First-principles data

Ru diffusing along the Σ11 (113)[1-10] STGB of fcc Rh by DFT-r2SCAN (remark: this method missed its lab check; not relaxed in its magnetic state) -> activation enthalpy of diffusion in the [33-2] direction, including any defect formation enthalpy 3.49 eV, change in diffusion activation energy from bulk to boundary (direction of lowest activation energy) -1.36 eV, activation enthalpy of s·δ·Dgb relative to volume diffusion, lowest-energy direction -1.37 eV